Simulation summary

Crystal, System, Functional, Remark, Result
β-Si3N4(0001) with a mixed termination of 6.0 OH nm⁻² and 6.0 NH nm⁻², "etch step (*N)2(*NH)SiF + HF(g) + NH3(g) → (*N)(*NH)SiF2 + *NH + NH3(g) (HF breaking the Si-N back bond (to *N), with NH3 as the proton's relay), supercell cross-section 1.50 nm²", transition-state theory on HSE06-D3(BJ)//r2SCAN+rVV10 with a ωB97M-V cluster correction, "r2SCAN+rVV10 missed its lab check on barriers; the products lie above the transition state; the surface is metastable, as it has a lower form", log₁₀ of the surface reaction rate constant k (s⁻¹) from the adsorbed state at 25 °C -5.9; log₁₀ of the surface reaction rate constant k (s⁻¹) from the adsorbed state at 250 °C 2.0; log₁₀ of the surface reaction rate constant k (s⁻¹) from the adsorbed state at 600 °C 6.3
porous OSG (SiCOH) network of composition Si27C18O45H54 with three Si atoms for every two methyl groups, "reaction Si-CH3 + HCl → Si-Cl + CH4 of one molecule with one Si-CH3 bond, at one 1.84 Å bond picked for a low product, with the attacked Si bonded to 3 O and 1 C, and the leaving C to 3 H and 1 Si at angles of 110°, 111° and 111° to the bond, before the molecule comes", r2SCAN+rVV10, the glass is a bond-switching model, Bader atomic charge Q of the attacked silicon centre 3.16 e; atoms-in-molecules (AIM) net charge of the leaving carbon -0.74 e
hafnium-doped wurtzite Al0.75Sc0.25N (12.5% of the cation sites) with 4.17% compensating cation vacancies, "zero external stress, random alloy modelled by one Al28Sc12Hf6N48 SQS", r2SCAN+rVV10, -, crystal volume per cation-sublattice site 23.22 Å3; ratio of lattice constants c/a 1.451; mean internal coordinate u 0.4185
gaseous Al2Cl6, name: aluminium trichloride dimer, PBE0-D3(BJ)//ωB97X-D3(BJ), -, IE_v 11.02 eV; adiabatic ionisation potential (AIP) 10.72 eV